Simulation summary

| Compound | Symmetry | System | Method | Remark | Result |
|---|---|---|---|---|---|
| Na$_{3}$Er$_{2}$IrS$_{6}$ | C2/m | - | r²SCAN | - | bulk modulus 55 GPa |
| Co15Ni2Sn | P4/nmm | - | r²SCAN | - | volume 11 Å³/atom |
| Ti$_{3}$Ge | I4/mmm | (001) slab | r²SCAN | - | surface energy 1.7 J/m2 |
| Ca$_{14}$PbGe$_{17}$O$_{48}$ | P1 | - | r²SCAN | - | volume 12 Å³/atom |
| AlNbF$_{8}$ | P-1 | (001) slab | band alignment in G0W0 (on r2SCAN's bands) | - | ionisation energy by G0W0 12.97 eV; electron affinity by G0W0 at the most stable face 3.00 eV |
| K$_{3}$CaY$_{3}$Sc$_{6}$Ni$_{6}$Bi$_{8}$Se$_{3}$ | P3m1 | - | r2SCAN+rVV10 | - | density 6.25 g/cm³; energy above competing phases 62 meV/atom; cohesive energy 4.35 eV/atom; states at Fermi level 0.14 per eV per atom |
| Zn$_{2}$GeTe$_{4}$ | I-4 | (100) slab | r2SCAN+rVV10 | - | ionization energy 5.0 eV |
| Na$_{3}$AlTe$_{3}$ | P2$_{1}$/c | - | r2SCAN+rVV10 | - | binding energy of a hydrogen-like donor 161.75 meV; orbital radius of a hydrogen-like donor 4.9 Å; static permittivity that screens a point charge 9.9 |
| CeCdZr3N6 | Cmc21 | - | r²SCAN | - | formation energy -1.4 eV/atom |
| HfMo$_{7}$ | C2/m | (021) slab | r²SCAN | - | work function 4.2 eV |
| BaLu$_{2}$Se$_{4}$ | Pnma | - | r2SCAN+rVV10 | - | shear modulus 34 GPa; Young's modulus 86 GPa |
| Ca$_{7}$LaCr$_{7}$SiO$_{32}$ | I222 | - | r2SCAN+U | - | formation energy -2.5 eV/atom |
| Cs$_{2}$InBr$_{5}$ | P4/mmm | - | the study of doping limits (r2SCAN+rVV10, against HSE06's band edges) | - | n-type doping limit below the conduction-band bottom -0.15 eV |
| Na$_{7}$O$_{3}$(OH) | R3m | - | r²SCAN | - | formation energy -1.3 eV/atom |
| PbBi$_{2}$Nb$_{2}$O$_{9}$ (lead bismuth niobate) | Cmc2$_{1}$ | - | r²SCAN | - | density 8.04 g/cm³; energy above competing phases 0 meV/atom; cohesive energy 5.43 eV/atom |
| LiBaZnInF$_{6}$ | F-43m | - | G0W0@r2SCAN (with r2SCAN's spin-orbit coupling added) | - | theoretical least direct gap by G0W0 with spin-orbit coupling 6.69 eV; theoretical excess of the least direct gap over the band gap by G0W0 with spin-orbit coupling 0.35 eV |
| Sr$_{2}$ZnTeO$_{6}$ | P2$_{1}$/c | - | r²SCAN | - | bulk modulus 139 GPa |
| Cs$_{3}$Cu$_{2}$Br$_{5}$ | Pnma | - | HSE06 | - | theoretical band gap 3.9 eV |
| Y2Ir6Si | Fm-3m | - | r²SCAN | - | bulk modulus 215 GPa |
| Pd$_{4}$Sb | R-3m | (0001) slab | the study of adsorption in HSE06 (starting from r2SCAN's structures) | - | adsorption energy of H by HSE06 -0.61 eV; adsorption energy of S by HSE06 -0.28 eV; adsorption energy of H less that of S by HSE06 -0.34 eV |
| FeAs3 | P-1 | - | r²SCAN | - | largest atomic moment 1.19 μB; magnetisation 0.00 T; size of the spin polarisation at Fermi level 0.00 %; lead of parallel spins over the best other order -27.2 meV per magnetic atom |
| ThCu$_{5}$ | F-43m | - | r²SCAN | - | net magnetic moment 0.0 μB/atom |
| CaRh$_{3}$Zn$_{2}$ | P6/mmm | (20-21) slab | PBEsol | - | surface energy 1.6 J/m2 |
| Bi$_{3}$PtGe$_{2}$O$_{11}$ | Pnnn | neutral oxygen vacancy defect, oxygen chemical potential at its upper limit | r²SCAN | - | formation energy 0.5 eV |
| Cs$_{2}$P$_{2}$S$_{6}$ | Immm | (010) slab | r²SCAN | - | surface energy 0.1 J/m2 |
| AlN | F-43m | (331) surface | r²SCAN | may be polar | surface energy 3.3 J/m2 |
| Zr4O6(OH)4·H2O | Cc | - | r²SCAN | - | volume 10 Å³/atom |
| Sc$_{3}$CrO$_{6}$ | R-3 | (21-31) slab | r²SCAN | - | surface energy 1.5 J/m2 |
| Li$_{2}$Mg$_{2}$Hg$_{3}$Al$_{2}$S$_{9}$ | P1 | - | r2SCAN+rVV10 | - | volume 22 Å³/atom |
| Ho$_{2}$ZrRe$_{2}$Si$_{3}$ | Cmcm | - | r²SCAN | - | bulk modulus 135 GPa |
| Cs3KCo2W2N7 | Cmcm | - | r²SCAN | - | density 5.52 g/cm³; cohesive energy 4.51 eV/atom; states at Fermi level 0.187 per eV per atom |
| Lu$_{2}$Si$_{2}$O$_{7}$ (lutetium pyrosilicate) | P2$_{1}$/c | fluorine replacing oxygen | r2SCAN, against HSE06's band edges | - | defect's donor level, below the conduction-band bottom 1.78 eV; defect's acceptor level, above the valence-band top 4.91 eV; depth of F's deepest level 1.78 eV |